PBEsol predicts that Ba2N6BrF (Pm) has a V/N of 19 Å3/atom. r²SCAN gives SrB2MnO6 (R-3) (↑↑ spin arrangement) a largest atomic spin magnetic moment of 2.655 μB. MACE-MPA-0 (machine-learned potential) gives Ba2AuN (R-3m) an E_form of -0.5 eV per atom. HSE06 gives Pb2TaO4 (I4/mmm) a V/N of 15 Å3/atom. HSE06 predicts that SnO2 (C2/m) has a calculated E_g of 3.2 eV. In the lab, SnO2 (tetragonal, P42/mnm) shows a band gap of 3.6 eV. r²SCAN gives BeO2 (Pa-3) a V/N of 7 Å3/atom. r²SCAN predicts that Ni3Fe4 (I4/mmm) has a total magnetic moment per atom of 1.9 μB per atom. PBEsol+SOC predicts that AmCl3 (P63/m) has a largest atomic spin magnetic moment of 5.641 μB and a largest single-atom μ_orb (magnitude) of 1.769 μB. PBEsol predicts that FeAu2In (Pmmm) (+3% [100] uniaxial strain, lateral dimensions fixed) has a total magnetic moment per atom of 0.0 μB per atom. r²SCAN gives TaAg3 (P-6m2) an electronic density of states near the Fermi level (within about 0.2 eV) of 0.449 states/eV per atom, a mean carrier speed at the Fermi energy of 6.490 10⁵ m/s, a Voigt–Reuss–Hill shear modulus of 38.24 GPa, an E_Hill of 104.3 GPa, an elastic modulus C11 of 201.5 GPa and an elastic modulus C12 of 129.7 GPa. LDA gives CaN6 (Fddd) (-2.4% biaxial strain in the (100) plane) a calculated minimum direct energy gap of 3.289 eV. r²SCAN predicts that Mg4CdZnS6 (P2/m) has a V/N of 18 Å3/atom. r²SCAN gives Rb2CaF2I2 (I4/mmm) a theoretical density of 4.048 g/cm^3, a ⟨d_NN⟩ of 2.810 Å, a cell length a of 4.743 Å and a mean distance d_avg of the 2 nearest atoms from the F site of 2.372 Å. r²SCAN predicts that SrCaMgPAs (Cmc21) (+2.4% equibiaxial strain in (100)) has a conduction-band effective mass of 0.39 m0. vdW-DF2 gives HfW2S8 (P-3m1) a softest optical mode frequency at q = 0 (negative if unstable) of -41.82 cm-1. HISS gives CoGe2 (C2/m) an electronic density of states near the Fermi level (within about 0.2 eV) of 0.317 states/eV per atom.